the reactant complex of the gas-phase abstraction Rh(EtCp)(chd) + OH → Rh(cyclo[C(CH2CH2)CHCHCHCH])(chd) + H2O (doublet; chd: 1,3-cyclohexadiene) was studied in PW6B95-D3(BJ)//ωB97X-D3(BJ) (remark: not checked against measurements), where its H − H(separated reactants) at 298 K equals -75.6 kJ/mol.
Nickel-site iron (Fe_Ni) in Ni2Si in Pnma (the lowest of the inequivalent sites) was studied in RPBE on r2SCAN geometries, where its magnetic moment on the Fe atom equals 1.61 Bohr magnetons.